Cu3Au-type ZrPt3 by r²SCAN => imaginary part of the interband dielectric function at 3 eV 33, imaginary part of the interband dielectric function at 5 eV 10
LaAu2In4 (#62) by r²SCAN => elastic constant C11 124 GPa, elastic constant C12 52.9 GPa, elastic constant C13 56.6 GPa, elastic constant C22 125 GPa, elastic constant C23 67.8 GPa, elastic constant C33 96.1 GPa
strontium pyroantimonate weberite by r²SCAN => effective electron mass in the b direction 0.32 m_0, a-axis electron effective mass 0.35 m_0, m_e* along c 0.36 m_0
MgNb4Ir5 (#123) by r²SCAN => average Bader volume of Mg 5.0 Å³, average Bader volume of Nb 12.5 Å³, average Bader volume of Ir 20.4 Å³